First-principles data

Compound	Space group	System	Functional	Remark	Result
Pd6SnTe2	P-62m	(10-10) surface, 12.9 Å film	PBEsol	-	near-Fermi-level density of states (DOS, window half-width ≈ 0.2 eV) 0.409 states/eV per atom
V2PdAgS4	No. 164	-	r²SCAN	-	near-Fermi-level density of states (DOS, window half-width ≈ 0.2 eV) 0.402 states/eV per atom
Co5NiAl6	No. 10	(100) slab, 12.0 Å thick layer	r2SCAN+rVV10	-	near-Fermi-level density of states (DOS, window half-width ≈ 0.2 eV) 0.473 states/eV per atom
PdZrAs2	No. 129	(100) slab, 3.9 Å thick layer	HSE06	doubtful	near-Fermi-level density of states (DOS, window half-width ≈ 0.2 eV) 0.265 states/eV per atom
FeNi2	No. 189	-	HSE06	doubtful: the cells may be in different spin or electronic states, so their differences needn't come from the stated change	near-Fermi-level density of states (DOS, window half-width ≈ 0.2 eV) 0.324 states/eV per atom; degree of spin polarisation around E_F -27.04 %; maximum site-projected spin moment 3.227 μB
Sr2NbO4	I4/mmm	(100) surface, 4.0 Å film	r²SCAN	-	near-Fermi-level density of states (DOS, window half-width ≈ 0.2 eV) 0.449 states/eV per atom
NbW6Mo5	No. 71	(001) slab, 20.1 Å thick layer	PBEsol	doubtful	near-Fermi-level density of states (DOS, window half-width ≈ 0.2 eV) 0.607 states/eV per atom
Co2Cu2Al	I4/mmm	-	r²SCAN	-	near-Fermi-level density of states (DOS, window half-width ≈ 0.2 eV) 0.509 states/eV per atom; degree of spin polarisation around E_F -38.69 %; maximum site-projected spin moment 1.453 μB
CrNi2	No. 139	(001) slab, 10.7 Å thick layer	HISS	-	near-Fermi-level density of states (DOS, window half-width ≈ 0.2 eV) 0.629 states/eV per atom
Al5Si	No. 189	(10-10) slab, 8.4 Å thick layer	LDA	-	near-Fermi-level density of states (DOS, window half-width ≈ 0.2 eV) 0.431 states/eV per atom
W3Al8	No. 12	(100) slab, 4.5 Å thick layer	PBEsol	-	near-Fermi-level density of states (DOS, window half-width ≈ 0.2 eV) 0.601 states/eV per atom
Fe2Al	-	(0001) film, about 10 Å thick ({111} on the underlying cubic axes), with Co for the outermost Fe	mBEEF	-	near-Fermi-level density of states (DOS, window half-width ≈ 0.2 eV) 0.544 states/eV per atom; degree of spin polarisation around E_F -13.35 %; maximum site-projected spin moment 2.551 μB
Ca6Pt5Au	No. 71	(001) slab, 14.7 Å thick layer	HISS	-	near-Fermi-level density of states (DOS, window half-width ≈ 0.2 eV) 0.172 states/eV per atom
VTaC2	C2/m	(100) surface, 6.5 Å film	r²SCAN	-	near-Fermi-level density of states (DOS, window half-width ≈ 0.2 eV) 0.472 states/eV per atom
diindium selenide	No. 12	-	PBEsol	-	near-Fermi-level density of states (DOS, window half-width ≈ 0.2 eV) 0.178 states/eV per atom
Ta3Au	No. 123	(110) slab, 7.1 Å thick layer	PBEsol	-	near-Fermi-level density of states (DOS, window half-width ≈ 0.2 eV) 1.045 states/eV per atom